Within r2SCAN+D4, a sheet of UB2O6 in C2/c (1 layer) is found to have a hole effective mass (harmonic mean over directions) of 4.249 m0.
Within r²SCAN, Zr3RhNi2Ga3 in P-62m, no. 189 is found to have an atomic volume of 16.1 Å3/atom.
The point defect Bi_Si in wurtz-stannite MgCu2SiSe4 (1/4 substitution) was studied in r²SCAN, where its a-axis lattice constant equals 8.034 angstrom, its b-axis length equals 6.880 angstrom, its c-axis lattice parameter equals 6.596 angstrom, its average nearest-neighbor distance at the 4-coordinate dopant site equals 2.734 angstrom and its volumetric strain based on volume per atom equals 3.754 %.
Within r²SCAN, the (100) surface of TiTa in P4/nmm (4.9 Å film) is found to have a near-Fermi-level density of states (DOS, window half-width ≈ 0.2 eV) of 1.198 states/eV per atom.
Within PBE0, the point defect Ga_Si in clinopyroxene CaMnSi2O6 (1/8 substitution) (remark: not the ground state) is found to have a theoretical maximum gap around the Fermi energy of 2.484 eV, a theoretical highest occupied to lowest unoccupied eigenvalue gap of 1.047 eV, a net magnetic moment of the simulation cell (spin only) of 19 μ_B and a maximum site-projected spin moment of 4.407 μ_B.
Within vdW-DF, the (010) surface of MgCd2SSe2 in Imm2 (12.6 Å film) is found to have a theoretical band gap of 1.90 eV.
Within r²SCAN, N substituting for O in ScO in P63/mmc (1 in 18) is found to have a near-Fermi-level density of states (DOS, window half-width ≈ 0.4 eV) of 0.307 states/eV per atom.
Within r²SCAN, the point defect Mn_Nb in L12 NbRu3 (1/8 substitution) (remark: doubtful) is found to have a ΔE_sub of 1.24 eV.
Within PBEsol, the point defect Pb_Bi in BaPd4Bi2 in P4_2/mnm, no. 136 (1/8 substitution) is found to have a ΔE_sub of 0.23 eV.
Within HSE06, ordered Sc0.625Al0.375N in Pmmm, no. 47 is found to have a theoretical maximum gap around the Fermi energy of 1.347 eV and a theoretical highest occupied to lowest unoccupied eigenvalue gap of 1.347 eV.
Within SCAN+rVV10, the (110) surface of FeCo3Ga2 in P4/mmm (8.0 Å film) is found to have a near-Fermi-level density of states (DOS, window half-width ≈ 0.2 eV) of 0.551 states/eV per atom, a near-EF spin polarization of -17.70 % and a maximum site-projected spin moment of 3.081 μ_B.
the YAlC(110) surface in Cmcm, no. 63 (6.5 Å thick film) was studied in HSE06, where its theoretical band gap equals 0.00 eV.
ordered NbMnNiAl0.75Ga0.25 in P-43m, no. 215 was studied in HSE12, where its theoretical band gap equals 0.00 eV.
Within HSE06, the Zr4TiIn3(100) surface in I4/mmm, no. 139 (10.8 Å thick film) (remark: doubtful: it includes the strain energy of another functional's geometry) is found to have a surface formation energy of 1.50 J/m2.
Within PBEsol, the (110) surface of Pt5Cu4 in I4/mmm (11.4 Å film) is found to have an electron work function of 5.51 eV.
the ScZrCu4Ga2(11-20) surface in P-6m2, no. 187 (10.4 Å thick film) was studied in PBEsol, where its electron work function equals 4.45 eV.